Calculated properties

Crystal & Space group & Method & Result \\
\hline
rhombohedral IrPt3 & #166 & r2SCAN & Ir 5d partial density of states at the Fermi level per eV per Ir atom 1.58; Pt 5d partial density of states at the Fermi level per eV per Pt atom 1.40 \\
orthorhombic Ba2Pd4Si3 & #64 & r2SCAN & Ba 5d partial density of states at the Fermi level per eV per Ba atom 0.41; Pd 4d partial density of states at the Fermi level per eV per Pd atom 0.26; Si 3p partial density of states at the Fermi level per eV per Si atom 0.53 \\
Ba2GaBiAs & P21/m & r²SCAN+rVV10 & As 4p partial density of states at the Fermi level per eV per As atom 0.19 \\
orthorhombic Ag2AuZn4 & #65 & r2SCAN & Ag 4d partial density of states at the Fermi level per eV per Ag atom 0.039; Au 5d partial density of states at the Fermi level per eV per Au atom 0.046; Zn 3d partial density of states at the Fermi level per eV per Zn atom 0.004 \\